First-principles data

## GaN, substitutional Hg impurity at the Ga site, charge +1, spin 1, about Cs symmetry, nucleus: Hg with 4 N at 2.12 to 2.29 Å, part of the defect, 2.28 Å from the atom with the most spin
DD-PBE0 on HSE06 geometries results
Voronoi atomic spin population ρ: 0.150 electrons

## an extra In atom in amorphous Ir45Ta55, relaxed from the largest voids, mean over sites
r2SCAN results
remark: a learned potential made the glass
Bader effective charge of In at the easiest hop's saddle, positive for electron loss: 0.16 e
QTAIM atomic volume of In at the saddle point of the hop with the smallest migration barrier: 16.9 Å^3
atomic magnetic moment of In at the saddle of the minimum-barrier hop: 0 μ_B
nearest-neighbour distance of In at the saddle point of the lowest-barrier hop: 2.60 angstrom

## gas-phase dissociation Ti(NMe2)3⁺ → Ti(NMe2)2 + NMe2⁺ (rearranged)
ωB97M-V//ωB97X-D3(BJ) results
remark: not checked against measurements
E_diss at 0 K: 3.57 eV

## [Ce(H3SiO4)2(H2O)6]⁺ cation in water, square antiprismatic, doublet, ligand bound by 2 O, protonated at O ×6; ligand, in any protonation state: silicate
B3LYP-D4/C-PCM with no outer waters results
maximum harmonic frequency ω_max: 3839 cm⁻¹

## cubic Y2O3 (Ia-3), Zr on Y's site, on the Y site with 6 O neighbours at a mean 2.28 Å, net spin 1 μB at charge 0 and 0 μB at charge -1, in a metastable form at charge -1
DD-r2SCAN results
remark: a lower electronic state was found; such values missed their lab check
E_opt (vertical), electron photoionization to the conduction band from charge -1: 1.66 eV

## 4H-SiC (P63mc), S on C's site next to a vacancy of C, 4H polytype, charge +2, Cs symmetry
r2SCAN results
average S–Si bond length over 3 bonds to the defect S: 2.182 angstrom
net integrated spin magnetization: 0 μ_B

## amorphous Ga2O3, O atom (bonded to 3 Ga; 3.11 Å from the defect) at an O vacancy holding one H (charge +1; as H on metal; the missing O was bonded to 3 Ga; nearest metals Ga at 1.6 Å, Ga at 2.8 Å, Ga at 3.0 Å, Ga at 3.1 Å and Ga at 3.3 Å)
LAK on r2SCAN geometries results
remark: such values missed their lab check; a learned potential made the glass
nuclear quadrupole coupling constant C_Q of ¹⁷O: 5.80 MHz

## RuAl (Pm-3m, no. 221), Y diffusion by exchange with a vacancy, on Ru's site, paired with a vacancy of Ru, rich limits set by the pure elements or spontaneous vacancies, ignoring other compounds
optB86b-vdW on r2SCAN geometries results
remark: the same calculation in r2SCAN missed its lab check; an upper bound; diffusion in real samples may be far faster
activation energy of diffusion with equilibrium vacancies, Ru-rich: 3.59 eV
activation energy of diffusion with equilibrium vacancies, Al-rich: 2.34 eV

## V_N near the a-Al2O3/a-Si3N4 interface, 5.2 Å into the amorphous Si3N4 from interface 2, at a site bonded to 3 Si
TASK results
remark: one site in one model; the same calculation in HSE06 missed its lab check
U_eff = E(q+1) + E(q−1) − 2E(q) at q = +1: 2.46 eV
U_eff = E(q+1) + E(q−1) − 2E(q) at q = 0: -0.70 eV
U_eff = E(q+1) + E(q−1) − 2E(q) at q = -1: 1.28 eV

## amorphous-phase Ru65Ti35, melt-quenched, atoms at rest
r2SCAN + Kubo-Greenwood on PBEsol geometries results
remark: this method missed its lab check on glasses; one sample is partly crystalline; a learned potential made the glass
residual electrical resistivity: 136 uOhm cm

## the reaction TiCpCl2* → TiCpCl* + Cl* on Si/Ti-terminated Ti5Si3(0001)
harmonic transition-state theory on rev-vdW-DF2 results
remark: this method missed its lab check on barriers; the program warned about an electronic state; an adsorbate's ring lies on the surface, and has nearly left its metal
base-10 logarithm of the forward reaction rate constant in s⁻¹ at 200 °C: 8.7
base-10 logarithm of the forward reaction rate constant in s⁻¹ at 300 °C: 9.4
base-10 logarithm of the forward reaction rate constant in s⁻¹ at 400 °C: 9.9

## 6-atom Nb nanocluster on adsorbate-free beta-Si3N4(0001), lowest form found, unreacted with the surface
rev-vdW-DF2 results
remark: the same calculation in r2SCAN+rVV10 missed its lab check; an atom lies within the surface; the surface is metastable, as it has a lower form
E_f/atom, referenced to the bulk metal: 0.42 eV
energy to split into supported clusters of 3 and 3 atoms: -0.74 eV

## hydroxylated monoclinic ZrO2(-111), with 4.5 bridging OH per nm², surface O atom (bonded to H and Zr, and to Si of the adsorbate; 0.4 Å above the adsorbate-free surface's top heavy atom) beside intact adsorbed SiF4, coverage 0.75 per nm²
HSE06 ΔSCF on r2SCAN+rVV10 geometries results
remark: its lab check passed, but had no case like this; a bond of the surface opens
EB(O 1s) (adsorbate-free surface E_vac = 0, calibrated to one experimental line): 537.29 eV
ΔBE(O 1s) vs. the substrate peak: 2.66 eV

## N2H4 on Br/Mo(321) at an Br precoverage of 6.3 atoms/nm², 1.11 nm² cell
optB88-vdW//rev-vdW-DF2 results
remark: the same calculation in rev-vdW-DF2 missed its lab check on clean surfaces
adsorption energy E_ads (negative = bound): -1.54 eV
change in adsorption energy relative to the clean surface (positive = weaker binding): 0.31 eV

## hexagonal La2O3 (P-3m1, no. 164), O self-interstitial, net spin 1 μB at charge +1 and 0 μB at charge 0
DD-r2SCAN results
remark: one charge is never the lowest (negative U); the host also self-traps holes; such values missed their lab check
vertical optical ionization energy, hole to the valence band, initial charge state +1: 2.28 eV

## amorphous In-Ga oxide (In:Ga = 1:1), O atom (bonded to 2 In and 1 Ga; 3.68 Å from the defect) at interstitial H (charge +1; as a hydroxyl; nearest metals In at 2.4 Å, Ga at 2.4 Å, Ga at 2.5 Å, In at 2.6 Å and In at 3.8 Å)
r2SCAN results
remark: such values missed their lab check; a learned potential made the glass
nuclear quadrupole coupling constant C_Q of ¹⁷O: 5.16 MHz
ηQ: 0.23

## gas-phase dissociative ionization e⁻ + Nb(tBu)F4 → Nb(tBu)F3⁺ + F + 2 e⁻
PBE0-D3(BJ)//ωB97X-D3(BJ) results
remark: not checked against measurements
thermochemical threshold at 0 K: 12.11 eV

## amorphous Ga-Zn-O with Ga:Zn = 1:1, 36 Ga atoms, defect-free, quenched sample 5
r2SCAN results
remark: such values missed their lab check; a learned potential made the glass
all-site mean magnitude of C_Q (eQV_zz/h) for ⁷¹Ga: 16.0 MHz
mean absolute value of C_Q (eQV_zz/h) for ⁷¹Ga in the 32 GaO4 units: 16.0 MHz
mean absolute value of C_Q (eQV_zz/h) for ⁷¹Ga in the 4 GaO5 units: 15.4 MHz

## N-on-O substitutional defect near the amorphous Al2O3/amorphous InGaZn4O7 heterointerface, 0.8 Å into the amorphous Al2O3 from interface 1, at a site bonded to 2 Al + 1 Zn
HISS results
remark: one site in one model; the same calculation in HSE06 missed its lab check
U_eff = E(q+1) + E(q−1) − 2E(q) at q = 0: 2.21 eV

## silanol-terminated SiO2(101) in the α-cristobalite structure, αOH = 4.9 OH/nm² (single silanols only), reaction O-Fe(iPr-amd)* + NH3 → O-Fe(NH2)* + HiPr-amd (co-reactant's ligand exchange; following O-H* + Fe(iPr-amd)2 → O-Fe(iPr-amd)* + HiPr-amd; the grafted Fe is bonded to one O and one OH of the surface; iPr-amd = N,N'-diisopropylacetamidinato), 1.63 nm² cell
HSE06-D3(BJ)//r2SCAN+rVV10 results
remark: r2SCAN+rVV10 missed its lab check on barriers
forward reaction barrier from the adsorbed state: 0.86 eV
transition state energy with respect to the isolated reactants: -0.06 eV
reverse barrier from the adsorbed products: 0.21 eV
overall kinetic barrier for reaction and desorption (largest cumulative climb between any state and a later one): 2.11 eV

## CdTe, substitutional Cu impurity at the Cd site, in its lowest form at each charge
HSE06 results
remark: not checked against measurements
hydrostatic strain-induced shift in formation energy for charge state q = 0 at ΔV/V = -1.5%: -82 meV
hydrostatic strain-induced shift in formation energy for charge state q = 0 at ΔV/V = +1.5%: 77 meV
E_f(ε) − E_f(0) for charge state q = 0, biaxial strain ε = -2% in the (001) plane, most favorable orientation: -121 meV
E_f(ε) − E_f(0) for charge state q = 0, biaxial strain ε = +2% in the (001) plane, most favorable orientation: -3 meV
change in defect formation energy at -1% strain under uniaxial stress along [110] for charge state 0, most favorable orientation: -46 meV
change in defect formation energy at +1% strain under uniaxial stress along [110] for charge state 0, most favorable orientation: -1 meV

## gaseous Ni(SiHCl2)(acac), acac: acetylacetonate
r2SCAN-D4//ωB97X-D3(BJ) results
remark: a ground state's spin is unsure
spin-state energy of the triplet with respect to the singlet: 22.0 kJ/mol

## gas-phase protolysis TaH3Cp2 + PH3 → TaH2(PH2)Cp2 + H2
PBE0-D3(BJ)//ωB97X-D3(BJ) results
remark: the same calculation in ωB97M-V missed its lab check on transition metals' reaction enthalpies
enthalpy of reaction at 298 K: -23.8 kJ/mol

## amorphous Ga-Zn-O with Ga:Zn = 1:2, nearest metal to an H on metal at an O vacancy holding one H (charge +1)
HSE06 on r2SCAN geometries results
remark: such values missed their lab check; a learned potential made the glass; some sites include a lasting rearrangement of the glass
⁷¹Ga QCC magnitude (C_Q), max. of 16 sites where the metal is Ga: 35.9 MHz
SD (1σ) of absolute ⁷¹Ga C_Q values (16 Ga sites): 7.7 MHz
mean magnitude of the ⁷¹Ga quadrupole coupling constant C_Q over the 13 sites bonded to 3 O and 1 H: 17.5 MHz
mean magnitude of the ⁷¹Ga quadrupole coupling constant C_Q over the 3 sites bonded to 4 O and 1 H: 18.6 MHz